According to PBEsol on r²SCAN geometries, a La-on-Ti substitution in TiC (space group Fm-3m) (remark: not checked against measurements) has a dissolution energy of La with elemental bulk La and Ti as reference states of 7.27 eV.
At the G0W0@ωB97X-D3(BJ)//ωB97X-D3(BJ) level, gaseous MoF3(NH2) (name: amidotrifluoromolybdenum) (remark: not checked against measurements) shows a binding energy of occupied level 1, counted from the highest, with levels of like energy grouped of 8.8 eV, a binding energy of occupied level 2, counted from the highest, with levels of like energy grouped of 9.5 eV, a binding energy of occupied level 3, counted from the highest, with levels of like energy grouped of 11.2 eV, a binding energy of occupied level 4, counted from the highest, with levels of like energy grouped of 11.6 eV, a binding energy of occupied level 5, counted from the highest, with levels of like energy grouped of 14.2 eV and a binding energy of occupied level 6, counted from the highest, with levels of like energy grouped of 14.5 eV.
According to r²SCAN with HSE06 band edges, a Fe-on-Si substitution in ZrSiO4 (space group I4_1/amd) (remark: this method missed its lab check on levels) has a ZPL position for electron capture by a center of charge 0 of 4.08 eV, a Franck-Condon shift dFC for capture of an electron by a center of charge 0 of 1.17 eV, a mean phonon energy of the q → q − 1 electron-capture transition with q = 0 of 87 meV, a lower bound on the Huang–Rhys factor S for electron capture in charge state 0 of 13.4, a classical nonradiative multiphonon (NMP) barrier for electron capture in charge state 0 of 1.81 eV and a PL band width W(300 K) for electron capture by the 0 state of 0.78 eV.
At the r²SCAN+rVV10//rev-vdW-DF2 level, Ti(CH3NCH2)(N(CH3)2)3 adsorbed on the (0001) surface of Ti5Si3 terminated by both Si and Ti (remark: the same calculation in rev-vdW-DF2 missed its lab check; run without spin, with rev-vdW-DF2's change with spin added; the program warned about an electronic state; some starts fell apart, so it may be short-lived) shows a formation energy w.r.t. Ti(s) + CH4(g) + NH3(g) + H2(g) of 3.41 eV.
According to rev-vdW-DF2, the band of the bend of OH bonded to Si (mixed with the motion of the slab's own bonds; the lower in wavenumber of 2 such; one mode per cell) at the reacting site before the step O-H* + SiMe3Cl → O-SiMe2Cl* + CH4 on a-SiO2 with 4.1 surface OH sites per nm² (computational cell 1.5 nm² in area) (remark: not checked against measurements; one small patch, and a learned potential made the glass; less sure, as it couples to atoms that were held) has an IR intensity per cell from the dynamic dipole normal to the surface of 20 km/mol.
According to hybrid DFT (HSE06), Be on Ga's site next to a vacancy of O in beta-Ga2O3 (space group C2/m) (charge 0, spin 1/2, on the Ga site with 4 O at a mean 1.84 Å and the O site with 3 Ga at a mean 1.91 Å, about Cs symmetry, nucleus: O with 4 Ga at 1.88 to 2.07 Å, 2.06 Å from the atom with the most spin) (remark: this charge is never the stable one) has a smallest-magnitude principal value of the ¹⁷O hyperfine tensor of -134 MHz, a ¹⁷O HFC principal value Aii (second largest in magnitude) of -135 MHz, a principal component of A(¹⁷O) with the largest absolute value of -163 MHz and a core-polarisation term of the isotropic ¹⁷O HFCC of 4.81 MHz.
At the r²SCAN on r²SCAN+rVV10 geometries level, one H2O molecule in non-crystalline CaMgSi2O6 (remark: not checked against measurements; a learned potential made the glass; for the intact gas, which may also react with the glass) shows a solution energy E_sol at the lowest-energy site (gas-phase reference, negative = bound, median over 5 simulation cells) of -1.03 eV.
According to harmonic transition-state theory on rev-vdW-DF2, the reaction Ir(EtCp)(CO)2* → Ir(EtCp)(CO)* + CO* on Ir(111) precovered with 7.4 O per nm² (1.61 nm² cell) (remark: this method missed its lab check on clean surfaces' barriers; the saddle has no imaginary mode on a rigid slab; may be too fast, as any rise to the separated fragments isn't counted) has a lg(k_fwd/s⁻¹) at 200 °C of 7.3, a lg(k_fwd/s⁻¹) at 300 °C of 8.2, a lg(k_fwd/s⁻¹) at 400 °C of 8.9 and a log10 of the reactive sticking coefficient at 300 °C, neglecting site blocking by the layer of 0.0.
At the hybrid DFT (HSE06) level, Sc on Hf's site next to W on Hf's site in monoclinic HfO2 (space group P21/c) (charge +2, spin 1/2, about C1 symmetry, nucleus: O with 3 Hf at 2.04 to 2.18 Å, 2.74 Å from the atom with the most spin) shows a ¹⁷O Fermi contact term of -9.35 MHz, a ¹⁷O dipolar hyperfine coupling T (A∥ = a_iso + 2T) of -8.90 MHz, a spin-up minus spin-down electron count in the atom's Voronoi cell of 0.050 electrons, a l = 0 projected spin population in the atom's PAW sphere of 0.002 electrons and a l = 1 component of the spin population in the atom's PAW sphere of 0.046 electrons.
According to PBEsol on HSE06 geometries, a Si dangling bond (backed by two O and one Si) with As in place of the Si (charge 0; 1.5 Å into the amorphous SiO2 from the interface; nearest its centre are As at 0.0 Å, O at 1.8 Å and O at 1.8 Å) in a stack of SiO2/Si(110) stack (remark: atoms' shifts narrowly missed their lab check; one small model of the interface) has a defect-induced initial-state ΔEB(O 1s) for one atom at a distance of 3.6 Å from the defect center of 0.05 eV, a defect-induced initial-state ΔEB(Si 2p) for one atom at a distance of 3.6 Å from the defect center of 0.01 eV, a defect-induced initial-state ΔEB(O 1s) for one atom at a distance of 3.8 Å from the defect center of -0.01 eV, a mean initial-state O 1s core-electron binding energy shift (ΔCEBE) induced by the defect on 2 atoms lying 3.9 Å from its centre of -0.01 eV, a mean initial-state O 1s core-electron binding energy shift (ΔCEBE) induced by the defect on 2 atoms lying 4.0 Å from its centre of 0.00 eV and a defect-induced initial-state ΔEB(Si 2p) for one atom at a distance of 4.0 Å from the defect center of 0.02 eV.
According to TASK, near-interfacial O_i defect in an a-HfO2/a-InGaZnO4 stack (depth 3.8 Å in amorphous HfO2 measured from interface 1, 3 Hf bonds in the +2 charge state, 1 Ga + 2 Hf + 1 In bonds in the -2 charge state) (remark: one site in one model; a metastable level in HSE06; the defect moves or rebonds away from this site; not converged with the cell's size; the same calculation in HSE06 missed its lab check) has a defect level (+2/+1) above EV of a-InGaZnO4 of 1.04 eV.
According to r²SCAN+rVV10//rev-vdW-DF2, the reaction Co(iPr-amd)2* → Co(iPr-amd)* + iPr-amd* on Co/Si-terminated CoSi2(110) (iPr-amd: N,N'-diisopropylacetamidinate) (remark: the same calculation in rev-vdW-DF2 missed its lab check; the surface itself rearranges; may be bound too weakly, as this method favours another spin; DFT didn't follow the whole path; further bonds break past the saddle) has a transition-state energy relative to the adsorbed reactant of 0.33 eV and a TS energy vs. gas-phase reactant of -2.05 eV.
According to DFT (r2SCAN), a Ga atom (bonded to 4 O; 3.59 Å from the defect) at interstitial H (charge -1; as H on metal; nearest metals Zn at 1.7 Å, Zn at 1.8 Å, Zn at 2.8 Å, Zn at 3.3 Å and Zn at 3.4 Å) in amorphous ternary oxide containing gallium and zinc in a mole ratio of 1 to 5 (remark: not checked against measurements; a learned potential made the glass; usually not the lowest form at this charge; without the cell's charged background, about 0.2 eV higher per unit of positive charge; with the core hole its sign may differ) has an initial-state Ga 1s core-level binding energy shift relative to the Ga average in the defect-free film of -0.04 eV and a defect-induced initial-state shift in the Ga 1s binding energy of the same atom of -0.10 eV.
At the HISS level, a complex of a Li-on-Zn substitution and a N-on-O substitution in ZnGaInO4 (space group P2/m) (ordered cation arrangement, O site bonded to 2 Ga and 2 Zn at 2.03 Å on average, net magnetization 1 μB (q = -1), 0 μB (q = -2)) (remark: the pair isn't bound at some charges) shows an offset ΔQ of the potential energy curve minima for charge states -1 and -2 of 6.02 amu^½ Å and a largest atomic displacement between the -1 and -2 charge states of 0.49 Å.
According to HSE06 on r²SCAN geometries, a Zn atom (bonded to 3 O; to 4 O without the defect; 1.64 Å from the defect) at an O vacancy (charge 0; the missing O was bonded to 2 In and 1 Zn; nearest metals In at 1.6 Å, Zn at 1.6 Å, In at 2.1 Å, Zn at 2.9 Å and Zn at 3.2 Å) in amorphous ternary oxide containing indium and zinc in a mole ratio of 1 to 2 (remark: such values missed their lab check; a learned potential made the glass) has a ⁶⁷Zn quadrupolar coupling constant C_Q of -10.9 MHz.
According to r²SCAN with HSE06 band edges, a Rh-on-Zr substitution in ordered Hf0.5Zr0.5O2 (space group P-1) (ordered alloy) (remark: a further charge may be stable) has a most positive thermodynamically stable charge state of 2 e.
At the hybrid DFT (HSE06) level, an N vacancy in the near-interface region of Si3N4 on polar-face Al0.25Ga0.75N (interface 1 (Si3N4 against metal-polar (0001) Al0.25Ga0.75N), 3.9 Å into Al0.25Ga0.75N, bonded to 4 Ga) (remark: one site in one model) shows a spin-only total magnetic moment of the supercell, charge state +3 of 0.00 Bohr magnetons and a shortest Ga–Ga internuclear distance across the vacancy with defect charge q = +3 of 3.80 Å.
At the r²SCAN+rVV10 level, a shorted capacitor of tetragonal (P4mm) BaTiO3 (001) on SrO-ended SrRuO3(001) and under Pt(001) (17 cation planes thick, ending in TiO2, cubic perovskite SrRuO3 and fcc Pt strained to fit the film, abrupt single-domain model, polarized away from the top interface, planes counted from the interface that the polarization points away from) (remark: not checked against measurements) shows a Fermi-level density of states of cation layer 7 of 2.8e-05 per eV per cation, a Fermi-level density of states of cation layer 8 of 3.4e-07 per eV per cation, a Fermi-level density of states of cation layer 9 of 5.6e-06 per eV per cation, a Fermi-level density of states of cation layer 10 of 2.1e-07 per eV per cation, a Fermi-level density of states of cation layer 11 of 3.4e-05 per eV per cation and a Fermi-level density of states of cation layer 12 of 2.1e-06 per eV per cation.
At the DFT (r2SCAN) level, an O atom (bonded to 1 In and 2 Ga; 3.39 Å from the defect) at an O vacancy (charge 0; the missing O was bonded to 2 In, 1 Ga and 1 Zn; nearest metals In at 1.9 Å, Ga at 2.2 Å, Zn at 2.4 Å, In at 2.8 Å and Ga at 3.5 Å) in amorphous multicomponent oxide with In, Ga and Zn cations in a mole ratio of 2:3:1 (remark: not checked against measurements; a learned potential made the glass; with the core hole its sign may differ) shows an initial-state O 1s core-level binding energy shift relative to the O average in the defect-free film of 0.26 eV and a defect-induced initial-state shift in the O 1s binding energy of the same atom of -0.01 eV.
At the ωB97M-V/SMD//B3LYP-D4 with no outer waters and a literature proton hydration energy level, the aqueous acid–base equilibrium [Mn(C2H6O7P2)(H2O)4] ⇌ H⁺ + [Mn(C2H5O7P2)(H2O)4]⁻ (ligand, in any protonation state: 1-hydroxyethane-1,1-diphosphonate) (remark: this method missed its lab check; the method's mean absolute error on like measurements is 4.1 log units) shows an acid dissociation constant (pKa) at 25 °C of 6.1 and a standard Gibbs free energy change for the reaction at 25 °C of 35.0 kJ mol⁻¹.
According to DFT (r2SCAN), an O atom (bonded to 4 In; 3.05 Å from the defect) at an O vacancy (charge +2; the missing O was bonded to 2 In and 1 Ga; nearest metals Ga at 2.0 Å, In at 2.3 Å, In at 2.6 Å, Ga at 2.9 Å and Ga at 3.7 Å) in amorphous ternary oxide containing indium and gallium in a mole ratio of 2 to 1 (remark: such values missed their lab check; a learned potential made the glass) has a ¹⁷O C_Q of 2.02 MHz and a quadrupolar asymmetry of 0.81.
At the PBEsol at r²SCAN's lattice level, Al on Mg's site next to B on Mg's site in MgO (space group Fm-3m) (charge +1, Cs symmetry) shows an average B–O bond length over 3 bonds to the defect B of 1.527 Å and an average Al–O bond length over 4 bonds to the defect Al of 1.948 Å.
According to PBEsol on r²SCAN geometries, boron interstitial in amorphous Ru50Zr50 (inserted into the largest voids, then relaxed, average over sites) (remark: not checked against measurements; a learned potential made the glass) has a solution energy relative to bulk B of -0.81 eV and a solution energy at the easiest hop's saddle against bulk B of -0.05 eV.
At the r²SCAN+rVV10 level, a neutral Te atom on Si's site in H-covered Si(001)-2×1, strained by −1.5% in its plane (2.29 nm² cell) shows an average Te–host bond length, ninth atomic layer of 2.65 Å and an average Te–host bond length in the top atomic layer with the site's H removed of 2.63 Å.
At the DFT (r2SCAN) level, an Al vacancy near the interface of amorphous Al2O3 on amorphous InGaZnO4 (1.8 Å into the amorphous Al2O3 from interface 1) (remark: one site in one model; one charge is only metastable; the glass itself may hold the carrier; the same calculation in HSE06 missed its lab check) shows a defect level (0/-1) above EV of a-InGaZnO4 of 0.10 eV.
At the DFT (r2SCAN) level, an In atom (with a share of the trapped electrons; neighbours O at 2.15, 2.26, 2.28 and 2.31 Å; nearest metal Zn at 2.63 Å; 3.48 Å from the defect) at interstitial H (charge -1; as a hydroxyl; nearest metals Zn at 2.5 Å, Zn at 2.5 Å, In at 2.6 Å, In at 2.9 Å and In at 3.1 Å) in amorphous ternary oxide containing indium and zinc in a mole ratio of 1 to 1 (remark: a learned potential made the glass; it may ionize in a larger cell; metals trap two of the electrons, and in HSE06 such forms are almost never as stable as charge +1; includes a lasting rearrangement of the glass) shows an additional s electron count in the atom's sphere compared with its defect-free value of 0.14.
According to transition-state theory on r²SCAN+rVV10, the etch step (*Si)2(*SiF)SiF + HF(g) → (*Si)2SiF2 + *SiHF (HF breaking the Si-Si dimer bond) on F-terminated Si(100)-(2×1), one F per dimer atom (periodic surface cell, 1.18 nm² in area) (remark: this method missed its lab check on barriers) has a log10 k_ads→TS (s⁻¹) at 25 °C, adsorbed state as reactant of -12.5, a log10 k_ads→TS (s⁻¹) at 250 °C, adsorbed state as reactant of -1.8 and a log10 k_ads→TS (s⁻¹) at 600 °C, adsorbed state as reactant of 3.9.
At the r²SCAN+rVV10 level, an O atom (in C2H3O2; bonded to C, and to In of the surface; one of 2 alike) of the adsorbed product of the step OH* + AcOH → OAc* + H2O on hydroxylated bixbyite In2O3(111), with 3.4 bridging OH per nm² (coverage 0.56 per nm²) (remark: the product may have lower forms) shows a bonded O–C distance of 1.25 Å, an oxygen–indium bond distance to the surface of 2.20 Å and a vertical distance above the highest heavy atom of the adsorbate-free surface of 0.6 Å.
At the r²SCAN on HSE06 geometries level, N on O's site next to Zr on La's site in hexagonal La2O3 (space group P-3m1) (charge +1, spin 1/2, on the O site with 6 La at a mean 2.73 Å, about C1 symmetry, nucleus: O with 4 La at 2.36 to 2.50 Å, 4.87 Å from the atom with the most spin) (remark: this charge is never the stable one) shows an electric quadrupole interaction constant eQV_zz/h of O-17 of -0.67 MHz and a spin-up minus spin-down electron count in the atom's Voronoi cell of 0.015 electrons.
According to rev-vdW-DF2//r²SCAN+rVV10, the reaction O-H* + Sn(iPr)(NMe2)3 → O-Sn(iPr)(NMe2)2* + HNMe2 (first ligand exchange) on hydroxylated α-Al2O3(0001), with 15.3 bridging OH per nm² (1.37 nm² cell) (remark: not checked against measurements) has an adsorption energy E_ads of the reactant (negative = exothermic) of -1.19 eV, an energy of reaction ΔEr (reactants and products both separated) of -1.12 eV, an E_rxn at the preferred site among those considered (non-interacting reactants to non-interacting products) of -1.30 eV and an energy change on going from infinitely separated reactants to surface-bound products, before any desorb of -0.60 eV.
At the RPBE on r²SCAN geometries level, Os dissolved in TiRu (space group Pm-3m) (Δμi ≤ 0 and vacancy E_f ≥ 0 as the only bounds on the rich limits, no limits from other compounds) (remark: the same calculation in r2SCAN missed its lab check) shows an equilibrium activation energy Q for diffusion via Ru vacancies in the Ru-rich limit, measured from its lowest-energy site of 7.25 eV and an equilibrium activation energy for diffusion by the Ru vacancy mechanism, relative to its most stable site (Ti-rich limit) of 5.77 eV.
At the LAK on r²SCAN geometries level, an O atom (bonded to 2 Ga and 1 Zn; 3.68 Å from the defect) at an O vacancy (charge +2; the missing O was bonded to 1 In and 2 Ga; nearest metals Ga at 2.1 Å, Ga at 2.3 Å, In at 3.2 Å, In at 3.4 Å and Ga at 3.5 Å) in amorphous multicomponent oxide with In, Ga and Zn cations in a mole ratio of 1:2:1 (remark: such values missed their lab check; a learned potential made the glass; the structure isn't a minimum in HSE06; includes a lasting rearrangement of the glass) shows a ¹⁷O C_Q of 3.65 MHz.